First-principles data

r2SCAN meta-GGA gives an N dangling bond (backed by two Si) near the interface of nitrided SiO2 on Si0.75Ge0.25(110) strained to Si (0.3 Å into the amorphous SiO2 from interface 2, total charge 0, reaction: N-H → bare N + H on a nearby anion) (remark: one path at one site in one model; not checked against measurements) a forward energy barrier of 2.31 eV, an energy of the transition state relative to the final state of 0.04 eV and a reaction energy of 2.27 eV.

r2SCAN+rVV10 predicts that a regular Si-O bond near the interface of SiO2 on the polar faces of 4H-SiC (1.7 Å into the amorphous SiO2 from interface 1, the Si face, (0001), of 4H-SiC against SiO2, total charge 0, reaction: among the atoms of Si-O + HF, a step that breaks F-H and forms Si-F and O-H) (remark: one path at one site in one model; a more direct path may be much lower; not checked against measurements) has a forward energy barrier of 1.08 eV and an energy of the transition state relative to the final state of 0.18 eV.